Simulation summary

Within DD-RSH-CAM, a B_Ga center in β-Ga2O3 (C2/m) (4i site, CN = 4 (O), mean d = 1.85 Å) is found to have a reorganization energy for electron capture by the q = +1 defect of 1.47 eV, a mean phonon energy Eph for capture of an electron by the +1 charge state of 61 meV, a S (Huang–Rhys, lower bound) for e⁻ capture at q = +1 of 24.1, a classical barrier height Eb for radiationless electron capture at defect charge +1 of 0.73 eV and a vertical emission energy for radiative electron capture by the +1 state of 2.07 eV.
Within HISS, a Pt_i center in α-Al2O3 (overall spin moment 1 μB when the defect charge is -1, 0 μB when it is -2, metastable arrangement when it is -1) (remark: one charge is never the lowest (negative U); such values missed their lab check) is found to have an energy released on relaxing charge state -1 from the equilibrium geometry of charge state -2 to its own of 1.93 eV and an energy released on relaxing charge state -2 from the equilibrium geometry of charge state -1 to its own of 2.63 eV.